Calculated properties

Compound	Space group	Case	Method	Remark	Result
Sc-Zr-In compound Sc₃Zr₂In₃	Immm, No. 71	-	DFT (r2SCAN)	-	B_0 79 GPa
olivine-type Mg₂SiSe₄	-	-	r²SCAN+rVV10	-	E_form -1.08 eV per atom
Bi₄Si₃O₁₂	I4̄3d, No. 220	(110)-oriented surface	r²SCAN+rVV10	-	ionization potential 6.50 eV
Pb₂ZrS₄ (lead zirconium sulfide)	Pbam, No. 55	-	evGW0	-	computed bandgap 2.12 eV
Sc₂Se (scandium selenide)	Pnma, No. 62	-	DFT (r2SCAN)	the magnetic order is undecided	net magnetization 0.22 μ_B/atom
Hg2SeS	I-42d	-	Meep, on r²SCAN	-	extinction ratio of the wire grid at 193 nm 26.8 dB; transmission of the wire grid at 193 nm 29 %
wurtzite GaAs	-	-	a fit to the RPA's screening (on r²SCAN's bands)	-	range-separation parameter of the model dielectric function 1.20 Å⁻¹
CuIn₅Te₈ (copper indium telluride)	P4̄, No. 81	-	r²SCAN+rVV10	-	net magnetization 0.00 μ_B/atom
Rb₂PtAs₂ (rubidium platinum arsenide)	Cmcm, No. 63	-	r²SCAN+rVV10	-	net magnetization 0.00 μ_B/atom
Y₄TeS₂	R3̄m, No. 166	(0001)-oriented surface	r²SCAN+rVV10	-	workfunction 3.53 eV
Ni₄GeSi₃	P2₁/m, No. 11	-	DFT (r2SCAN)	-	atomic volume 12.2 Å³ per atom
YIn3S6	P21/m	-	HSE06 with spin-orbit coupling where it matters, at 300 K	-	HSE06 density-of-states hole mass m_dh 2.58 m0
Zn3ScMo2O8	P-1	-	r²SCAN+U	without LO-TO splitting	maximum zone-center phonon frequency (no LO-TO splitting) 656 cm^-1
AgCuIn₁₀S₁₆ (silver copper indium sulfide)	P4̄m2, No. 115	-	derived from AMSET without the carriers' screening of phonons (r²SCAN's bands fitted to HSE06's, with spin-orbit coupling), and from the phonons' Boltzmann equation (r²SCAN)	-	ZT_max (n-type, T = 600 K, κ_ph scaled from 300 K) 0.153
SnGeO₄	I4̄, No. 82	-	DFT (r2SCAN)	-	B_0 20 GPa
SnW2O8	C2/c	-	r²SCAN+rVV10	-	E_form -2.11 eV per atom